Compound & Space group & Case & Functional & Remark & Result & observed \\
\hline
monoclinic BiY$_{3}$Se$_{6}$ & Pm, no. 6 & - & rVV10 & - & lowest optical phonon at the zone centre (negative if imaginary) 44.40 cm⁻¹ & - \\
tetragonal Ti$_{2}$RhNi & P4/mmm, no. 123 & - & PET-OMat-S (machine-learned potential) & - & lowest optical phonon at the zone centre (negative if imaginary) 62.31 cm⁻¹ & - \\
orthorhombic K$_{2}$Li$_{2}$TiSe$_{4}$ & C222, no. 21 & shear strain of +0.75% between the [100] and [001] directions & GGA-PBEsol & - & lowest optical phonon at the zone centre (negative if imaginary) 29.15 cm⁻¹; mean electronic relative permittivity 4.497; long-wavelength refractive index (mean over directions) 2.121 & - \\
GaAl2Sb3 & I-4m2 & at 1.5 GPa & GGA-PBEsol & - & lowest optical phonon at the zone centre (negative if imaginary) 52.70 cm⁻¹; mean lattice thermal conductivity at 300 K 30.04 W/(m K); lattice thermal conductivity across the c axis at 300 K 31.28 W/(m K); mean lattice thermal conductivity at 300 K with a single isotope of each element 30.71 W/(m K) & - \\
monoclinic In$_{2}$GaP$_{2}$Bi & Cm, no. 8 & - & PET-OMat-S (machine-learned potential) & - & lowest optical phonon at the zone centre (negative if imaginary) 41.82 cm⁻¹ & - \\
trigonal CdLaPt$_{2}$Al$_{2}$ & P$\bar{3}$m1, no. 164 & - & r²SCAN & - & lowest optical phonon at the zone centre (negative if imaginary) 74.98 cm⁻¹ & - \\
Mn3Fe2 & P4/mmm & - & r²SCAN & doubtful: it relaxed to a cell whose proportions differ from the given one's by over 8% & lowest optical phonon at the zone centre (negative if imaginary) 75.77 cm⁻¹ & - \\
LuMoO4Cl & P-1 & - & B3LYP & - & lowest optical phonon at the zone centre (negative if imaginary) 67.48 cm⁻¹ & - \\
RbScS2 & P63/mmc & - & GGA-PBEsol & - & lowest optical phonon at the zone centre (negative if imaginary) 59.75 cm⁻¹; mean electronic relative permittivity 5.867; long-wavelength refractive index (mean over directions) 2.422; birefringence (extraordinary less ordinary index) -0.344 & - \\
2H-SiC & - & shear strain of +4.5% between the [1$\bar{1}$00] and [11$\bar{2}$0] directions & GGA-PBEsol & - & lowest optical phonon at the zone centre (negative if imaginary) 249.6 cm⁻¹; mean electronic relative permittivity 7.171; long-wavelength refractive index (mean over directions) 2.678 & unstrained SiC (2H, P63mc): electronic permittivity = 6.51 (in the basal plane), refractive index = 2.6686 (at 500 nm) \\
cubic IrPtCuGa & F$\bar{4}$3m, no. 216 & - & HSE & - & lowest optical phonon at the zone centre (negative if imaginary) 136.7 cm⁻¹ & - \\
trigonal Na$_{6}$OSe$_{2}$ & P$\bar{3}$m1, no. 164 & - & r²SCAN & - & lowest optical phonon at the zone centre (negative if imaginary) -60.38 cm⁻¹; mean electronic relative permittivity 3.858; long-wavelength refractive index (mean over directions) 1.964; birefringence (extraordinary less ordinary index) 0.024 & - \\